Calculated properties

r2SCAN run on B grain boundary diffusion along the Σ9 (221)[1-10] symmetric tilt boundary in fcc Rh (remark: this method missed its lab check) finished: segregation energy referenced to the solute's lowest-energy site in bulk Rh (negative values favor segregation) = -1.08 eV